First-principles data

DFT-r2SCAN run on YBi(BO3)2 (R-3), (0001) surface finished: surface energy σ = 0.70 J/m^2
DFT-r2SCAN run on Ta2CrB2 (P4/mbm) finished: crystallographic density Dx = 12.82 g/cm^3, E_compound − E_competing phases = -21 meV per atom, cohesive energy = 7.08 eV per atom, Fermi-level density of states = 0.27 per eV per atom
r2SCAN+rVV10 run on wurtzite MgTe (P63mc, no. 186) finished: magnetic moment = 0.00 μB/atom
DFT (HSE06) run on Sr2CuF6 (Cmce, no. 64) finished: HSE06 generalized Kohn–Sham gap underlying the G₀W₀ calculation = 5.55 eV